First-principles data

1. W substituting for Cu at the (211) twin boundary in θ-CuAl2, 2.71 solute atoms per nm²: LAK + Landauer transport (remark: the same calculation in r2SCAN missed its lab check on pure metals' clean boundaries; may include another fault beside the boundary; may not be converged) added area-specific resistance vs. the undoped boundary 0.294 fΩ m², resistance-area product 1.24 fΩ m², electron reflection coefficient R (mean) 53.7 %, Landauer conductance per unit area 0.4321 ×10¹⁵ S/m²
2. substitutional Ta on Ni sites at the Σ3 (111)[1-10] STGB in CsCl-structured NiAl, 7.04 solute atoms per nm²: PBEsol + Landauer transport (remark: the same calculation in r2SCAN missed its lab check on pure metals' clean boundaries; the solute changed the boundary's structure; may not be converged) added area-specific resistance vs. the undoped boundary 1.03 fΩ m², resistance-area product 1.71 fΩ m², electron reflection coefficient R (mean) 64.9 %, Landauer conductance per unit area 0.3804 ×10¹⁵ S/m²
3. Ru at the Σ3 (111)[1-10] STGB in bcc W, substituting for W, 2.87 solute atoms per nm²: PBEsol + Landauer transport (remark: the same calculation in r2SCAN missed its lab check on pure metals' clean boundaries; the functionals differ widely on the added resistance; may not be converged) added area-specific resistance vs. the undoped boundary 0.020 fΩ m², resistance-area product 1.43 fΩ m², electron reflection coefficient R (mean) 57.1 %, Landauer conductance per unit area 0.3989 ×10¹⁵ S/m²
4. bcc-Mo Σ5 (001) twist grain boundary containing Ag, substituting for Mo, 1.01 solute atoms per nm²: LAK + Landauer transport (remark: the same calculation in r2SCAN missed its lab check on pure metals' clean boundaries; may not be converged) added area-specific resistance vs. the undoped boundary 0 fΩ m², resistance-area product 1.19 fΩ m², electron reflection coefficient R (mean) 58.8 %, Landauer conductance per unit area 0.4933 ×10¹⁵ S/m²